Calculated properties

Formula; Symmetry; Functional; Remark; ΔE_C* − ΔE_O* (RPBE) [eV]
ordered Zr₀.₅Ti₀.₅W₂; F4̄3m, no. 216; RPBE; +2.54 eV on another face; 2.93
Ta2Mo; I4/mmm; RPBE; +3.23 eV on another face; 2.21
cubic antiperovskite OPbSr₃; -; RPBE; +4.97 eV on another face; 5.19
CoTi₂Zr; Cmcm, no. 63; RPBE; +3.58 eV and +3.14 eV on other faces; 3.057